Simulation summary

Compound & Space group & Case & Functional & Remark & Substitution energy [eV] \\
\hline
trigonal InGeO₃ & P3̄1m, no. 162 & Pb_{Ge}, substitution level 1/6 & r2SCAN & - & 2.23 \\
orthorhombic CoNiB & Fdd2, no. 43 & Ga_{Co}, substitution level 1/8 & LDA & doubtful: it includes the strain energy of another functional's geometry & 0.88 \\